DFT results

With MS-B86bl, we obtain for sodium hexafluorozirconate (P-31m, trigonal) (remark: doubtful) an effective mass of electrons of 7.75 m0.

Calculations on rubidium bromide (R3m, rhombohedral) with DFT (LDA) yield an effective mass of electrons of 0.35 m0.

Calculations on LiNa2AgO2 (I4/mmm) with DFT-PBEsol yield an effective mass of electrons of 1.06 m0.

Calculations on C6H6S6 (P21/c, monoclinic) (at p = 3 GPa) with TASK yield an effective mass of electrons of 1.43 m0.

Calculations on MnS6F2 (C2/m) with r²SCAN+rVV10 yield an effective mass of electrons of 0.89 m0.

With GLLB-SC, we obtain for Pb2MgSe3 (Immm) an effective mass of electrons of 0.23 m0.

With vdW-DF-C09, we obtain for tetragonal calcium titanate perovskite (remark: doubtful) an effective mass of electrons of 0.75 m0.

With DFT-PBEsol, we obtain for silica (Ama2, orthorhombic) (at p = 16 GPa) an effective mass of electrons of 0.48 m0. Experimentally, SiO2 (amorphous) has an electron mass of 0.5 m_e (film, tunnelling effective mass, thermally grown thin oxide, Fowler-Nordheim tunnelling).

With SCAN, we obtain for Al5PSb4 (I-4) (at 3 GPa) (remark: doubtful) an effective mass of electrons of 0.32 m0.

Calculations on Mg3Pb3Se5Te (P3m1) with DFT-HSE06 yield an effective mass of electrons of 0.62 m0.

Calculations on C8H6BrN3O2 (P-1) (+2.4% biaxial strain in the (001) plane, other dimensions held) with r²SCAN+rVV10 (remark: doubtful) yield an effective mass of electrons of 5.47 m0.

Calculations on zincblende Si0.5Ge0.5 (F-43m, cubic) (+2% axial strain along [001] at fixed cross-section) with GFN1-xTB (tight binding) yield an effective mass of electrons of 0.32 m0.

Calculations on Rb3RhClF5 (Cm, monoclinic) with r²SCAN+SOC (remark: doubtful) yield an effective mass of electrons of 4.94 m0.

With TASK, we obtain for CsSrCO3F (P-6m2, hexagonal) ((11-20) in-plane biaxial strain of -3%) an effective mass of electrons of 1.39 m0.

With DFT (LDA), we obtain for BaBiAlS4 (C2/m, monoclinic) (remark: doubtful) an effective mass of electrons of 0.43 m0.

Calculations on double perovskite Cs2NaYbCl6 ((001) in-plane biaxial strain of -2.4%) with DFT-PBEsol yield an effective mass of electrons of 1.05 m0.

With HSE06+D3(BJ), we obtain for C12H16ZnN2S8 (C2/m, monoclinic) an effective mass of electrons of 2.19 m0.

With MVS, we obtain for 2H-YCuO2 (P63/mmc, hexagonal) (+2.4% equibiaxial strain in (10-10), other strain components zero) an effective mass of electrons of 0.72 m0.

With r²SCAN+D3(BJ), we obtain for ordered InOCl0.5Br0.5 (Pmm2, orthorhombic) an effective mass of electrons of 0.31 m0.

Calculations on CdGa4P4Se (Cm, monoclinic) with DFT-r2SCAN yield an effective mass of electrons of 0.14 m0.

With SCAN, we obtain for RbBrF2 (R-3m, rhombohedral) an effective mass of electrons of 1.15 m0.

With DFT-PBEsol, we obtain for ordered Na0.5Rb0.5LaO2 (P-6m2, hexagonal) an effective mass of electrons of 0.48 m0.

Calculations on NaMnAsO4 (I-4, tetragonal) with DFT-PBEsol yield an effective mass of electrons of 0.41 m0.

Calculations on Sc3InO6 (R3, rhombohedral) with DFT-r2SCAN yield an effective mass of electrons of 0.60 m0.